Computed values

| crystal | case | theory | remark | ionization potential (IP) [eV] |
|---|---|---|---|---|
| BiSbSTe2 | sheet, two layers, parallel, Te over Te | HSE06@PBE | doubtful | 5.07 |
| Bi<sub>2</sub>STe<sub>2</sub> | 2D sheet, bilayer, 0° twist, Te atop Te | PBE+D3(BJ) | - | 5.18 |
| SnTe<sub>2</sub>Zn | 2D sheet, 2L, θ = 180°, Te atop Te | PBEsol+D3(BJ) | doubtful | 5.68 |
| GaInTe<sub>2</sub> | 2D sheet, two monolayers stacked with a 180° twist, tellurium above indium | DFT-LDA | doubtful | 5.22 |
| InTe | 2D sheet | r2SCAN+D4 | - | 5.66 |
| CdInAlS4 | sheet | HSE06@PBE | doubtful | 5.87 |
| SSeSi | 2D sheet, parallel-stacked bilayer, Se on top of S | HSE06@PBE | doubtful | 6.32 |
| S<sub>2</sub>Zr | 2D sheet, bilayer, 180° twist, S above subsurface S | DFT-LDA | doubtful | 6.47 |
| HfSe2 | sheet, two layers, turned 180°, Se over Se | DFT-LDA | - | 6.44 |
| S<sub>2</sub>W | 2D sheet, 2L, θ = 180°, S atop S | DFT (PBEsol) | - | 5.55 |
| SbScSeTe<sub>2</sub> | 2D sheet, parallel-stacked bilayer, Te on top of Se | vdW-DF2 | doubtful: the smearing may have much effect on the result | 5.86 |
| I<sub>2</sub>Mg | 2D sheet | HSE06 hybrid DFT | - | 7.02 |
| InS | 2D sheet | HSE06 hybrid DFT | - | 6.95 |
| GaInSSe | 2D sheet, parallel-stacked bilayer, Se on top of S | PBE+D3(BJ) | - | 5.84 |
| InGaS2 | sheet, two layers, turned 180°, S over Ga | r2SCAN+D3(BJ) | doubtful | 5.91 |
| O<sub>2</sub>Pt | 2D sheet, bilayer, 180° twist, O above subsurface O | PBE+D3(BJ) | - | 6.99 |
| GaS | sheet, two layers, turned 180°, S over Ga | PBE+D4 | - | 5.98 |
| S<sub>2</sub>Sn | 2D sheet, two stacked monolayers, same orientation, sulfur above deeper-lying sulfur | revPBE+D3 | - | 6.65 |
| Bi<sub>2</sub>Se<sub>2</sub>Te | 2D sheet, parallel-stacked bilayer, Se on top of Bi | PBE+D3(BJ) | - | 5.54 |
| WSSe | sheet, two layers, turned 180°, Se over W | LDA+SOC | doubtful | 5.81 |
| Bi<sub>2</sub>Te<sub>3</sub> | 2D sheet, two stacked monolayers, same orientation, tellurium above deeper-lying tellurium | PBE+D3(BJ) | - | 4.95 |
| Ga2TeSe | sheet | HSE06@PBE | doubtful | 5.81 |
| BeCSSi | 2D sheet | PBEsol+D3(BJ) | doubtful | 4.61 |
| MoTe<sub>2</sub> | 2D sheet, parallel-stacked bilayer, Te on top of Mo | HSE06@PBE | doubtful: the step to a band edge, which was taken from another method's bands, may not hold here | 4.98 |
| SSeZr | 2D sheet, two monolayers stacked with a 180° twist, selenium above sulfur | DFT-LDA | doubtful | 5.74 |
| MoS<sub>2</sub> | 2D sheet, bilayer, 0° twist, S atop S | optB86b-vdW | - | 5.86 |
| InSbSe<sub>2</sub>Te | 2D sheet, parallel-stacked bilayer, Te on top of In | PBE+D3(BJ) | doubtful | 5.61 |
| Ga<sub>2</sub>SSe | 2D sheet, two monolayers stacked with a 180° twist, selenium above sulfur | DFT-LDA | doubtful | 6.07 |
| Sc2SeTe2 | sheet | DFT-LDA | doubtful | 5.62 |
| BiScSe<sub>2</sub>Te | 2D sheet | PBE+D3(BJ) | doubtful | 4.76 |
| HfSSe | 2D sheet | DFT-LDA | doubtful | 5.84 |
| Al<sub>2</sub>SeTe | 2D sheet, parallel-stacked bilayer, Se on top of Te | PBE+D3(BJ) | doubtful | 5.00 |